[rev-vdW-DF2] N2 surface species on a NbSi2(10-12) slab with silicon termination (remark: this method missed its lab check on binding energies): harmonic free energy of adsorption at 10 Pa and 200 °C = 0.66 eV, harmonic free energy of adsorption at 10 Pa and 300 °C = 0.88 eV, harmonic free energy of adsorption at 10 Pa and 400 °C = 1.09 eV